Simulation summary

short-circuited TiB2(0001)/Al0.67Sc0.33N(0001)/TiB2(0001) capacitor with a wurtzite film and Ti-terminated electrodes, t = 8 cation layers, ordered zigzag chains of minority cations, TiB2 (AlB2 type) strained to film, monodomain, abrupt interfaces; r²SCAN+rVV10 (remark: the same calculation in HSE06 missed its lab check; the electrode is strained by up to 6.8%; sensitive to spin); electron barrier Φe at the interface with negative bound polarization charge 0.57 eV; electron barrier height for polarization directed toward the interface 1.75 eV; Φp (P pointing away from the interface) 2.86 eV; hole injection barrier at the electrode to which the polarization points 1.67 eV